DFT results

monoclinic AgCrO2 [No. 12], lattice parameters set to NaCrO2 values / PBEsol / net spin moment: 0.00 μB/atom
orthorhombic Pb2SbNbO6 [No. 25] / r2SCAN / near-Fermi-level density of states (DOS, window half-width ≈ 0.2 eV): 0.214 states/eV per atom
tetragonal CsLiSnN2 [No. 115], +1% (001) biaxial strain / PBEsol / strain along the (001) plane normal: -0.652 %
monoclinic Ge2Sb2Te5 [No. 8], +1% (001) biaxial strain / rev-vdW-DF2 / atomic volume: 32.7 Å³ per atom
monoclinic Si2GeO6 [No. 5], +1.6% (010) biaxial strain / GW (G₀W₀@PBE) / calculated electronic band gap: 7.58 eV
Cu2WS4, sheet, +2% uniaxial strain in its plane, at right angles to a shortest lattice vector / PW91+U / valence band maximum below the vacuum level: 5.97 eV
tetragonal GaAl2BN4 [No. 121] / PBE / ΔE relative to the I-4 configuration: -23.79 meV/atom
MnAl2O4 spinel, -2.4% (001) biaxial strain / mBJ / net spin moment: 0.00 μB/atom
B8 AlP, +0.5% (0001) biaxial strain / PET-OMat-S (machine-learned potential) / strain energy per atom: 0.558 meV/atom / half-trace of the in-plane stress tensor (compression negative): 1.075 GPa
Li2H2OS [Pm] / SevenNet-l3i5+D3(BJ) (machine-learned potential) / lowest Γ-point phonon frequency excluding acoustic modes (imaginary reported as negative): -181.9 cm^-1
trigonal Al2InGa3As6 [No. 157], +1.6% (0001) biaxial strain / PBE+D3(BJ) / harmonic mean of the directional hole effective masses: 0.091 mₑ
tetragonal Fe4RhCo3 [No. 123], -1.2% (001) biaxial strain / PBEsol / net spin moment: 2.17 μB/atom